Compound, Symmetry, Case, Method, Remark, Result
Al2 Ga2 O8 Si1, Cm, "nitrogen-on-oxygen substitution (NO) (next to 2 Al and 1 Si), N doping level: 6.25%", mBJ, -, net μ_spin per cell 1 μ_B; largest local spin magnetic moment μ_spin 0.604 μ_B
WCr2P3, P-6m2, "(11-20) surface, 9.3 Å film", MACE-MPA-0 (machine-learned potential), -, surface energy per unit area 2.14 J m-2
Si8 Ta1 W3, P4/mmm, "niobium-on-tungsten substitution (NbW) (site 2 of 2), 1 of 6 replaced", DFT-PBEsol, doubtful, substitution energy E_sub -0.44 eV
In2 N5 Sc2 Y1, C2/m, -, rev-vdW-DF2, -, mean atomic volume 12.7 Å^3/atom